First-principles data

MS1 run on C₁₈H₄F₄N₄O₄ in P-1 (remark: doubtful: it includes the strain energy of another functional's geometry) finished: ΔE_f = -0.29 eV atom⁻¹
PET-OMAD-S (machine-learned potential) run on Pb₄CdS₅ in I4 (remark: without LO-TO splitting) finished: highest phonon wavenumber at q = 0 (without LO–TO splitting) = 220 1/cm
DFT (PBEsol) run on ZrIrSi in P-62m finished: cell volume per atom = 15.7 Å^3/atom
DFT (r2SCAN) run on YGaAl₂N₄ in C2/m, in the unit cell of InGaAl₂N₄ finished: hole conductivity effective mass (directional harmonic mean) = 0.544 mₑ
SCAN+rVV10 run on CdNbPt₂ in P4/mmm finished: ΔE_f = -0.68 eV atom⁻¹
rev-vdW-DF2 run on Sn2Ge2SeTe3 in Pm finished: cell volume per atom = 28.9 Å^3/atom
OFR2 run on P₂OS₂ in C2/m finished: hole conductivity effective mass (directional harmonic mean) = 1.098 mₑ
DFT (r2SCAN) run on RhAuCu₄ in Pmmm, biaxially strained by -3% in the (001) plane finished: longest Au bond length in the first coordination shell = 2.916 Å, out-of-plane strain normal to (001) = 4.752 %